| formula | theory | remark | result |
|---|---|---|---|
| rhombohedral Bi2Se3(0001) with a hexagonal Ru(0001) overlayer | r2SCAN+rVV10 | this method failed a lab check: work of separation | work per unit area to separate the interface into two free surfaces 1.52 J m-2 |
| hexagonal ZnO(11-20) with an orthorhombic Ag2SO4(001) overlayer | r2SCAN+rVV10 | - | work per unit area to separate the interface into two free surfaces 0.907 J m-2; shortest interatomic distance across the interface 2.02 Å; interface dipole 0.387 eV |